Task: estimate the HISS result for Co substituting for Ni in V6IrNi in Pm-3 (1 in 4).
Answer: density of electronic states g(E) within roughly 0.4 eV on either side of the Fermi level 0.577 states/eV per atom